CCSD(T)//ωB97X-D3(BJ) gives dissociative ionization of gas-phase BO2 by electron impact to give BO⁺ + O + 2e⁻ (remark: not checked against measurements) a minimum energy thermochemically required for the reaction at 0 K of 18.44 eV.

ωB97M-V//ωB97X-D3(BJ) gives dissociative ionization of gas-phase TaCl5(C2H4) by electron impact to give TaCl4(C2H4)⁺ + Cl + 2e⁻ (remark: not checked against measurements) a minimum energy thermochemically required for the reaction at 0 K of 10.61 eV.

B2GP-PLYP-D3(BJ)//ωB97X-D3(BJ) gives the gas-phase dissociative electron attachment e⁻ + WHCl3 → WCl3⁻ + H (remark: not checked against measurements) a minimum energy thermochemically required for the reaction at 0 K of 1.06 eV.

PBE0-D3(BJ)//ωB97X-D3(BJ) predicts that dissociative ionization of gas-phase IrOCl3 by electron impact to give IrOCl2⁺ + Cl + 2e⁻ (remark: not checked against measurements) has a minimum energy thermochemically required for the reaction at 0 K of 11.77 eV.

r2SCAN-D4//ωB97X-D3(BJ) gives the gas-phase dissociative electron attachment e⁻ + Ta(OH)4 → Ta(OH)3 + OH⁻ (remark: not checked against measurements) a minimum energy thermochemically required for the reaction at 0 K of 3.03 eV.

r2SCAN-D4//ωB97X-D3(BJ) predicts that the electron-attachment-induced cleavage of vapor-phase TeO2Br2 into neutral TeOBr2 and the atomic oxygen anion (remark: not checked against measurements) has a minimum energy thermochemically required for the reaction at 0 K of 0.67 eV.

ωB97M-V//ωB97X-D3(BJ) predicts that the gas-phase ion-pair formation e⁻ + SnMeF3 → SnF3⁻ + CH3⁺ + e⁻ (remark: not checked against measurements) has a minimum energy thermochemically required for the reaction at 0 K of 8.65 eV.

B2GP-PLYP-D3(BJ)//ωB97X-D3(BJ) predicts that the gas-phase ion-pair formation e⁻ + BFBr → BF⁺ + Br⁻ + e⁻ (remark: not checked against measurements) has a minimum energy thermochemically required for the reaction at 0 K of 9.77 eV.